Crystal	Case	Theory	Remark	Harmonic frequency [cm⁻¹]
α-cristobalite SiO2(101) slab bearing 4.9 single silanols (≡Si-OH) per square nanometer of surface	loss peak (mostly the Si-O stretch of O bonded to Ge and Si; the lower in wavenumber of 2 such) in the infrared difference spectrum (after less before, reacting groups only, field normal to the surface, 20 cm-1 line width) of the step Ge-O-H* + HfCl4 → Ge-O-HfCl3* + HCl (earlier: GeCl4 binds at O-H and loses Cl as HCl, then H2O replaces the grafted group's Cl with OH, releasing HCl (three times)), supercell cross-section 1.6 nm²	r2SCAN+rVV10	such values missed their lab check in r2SCAN+rVV10; the product may have lower forms	1108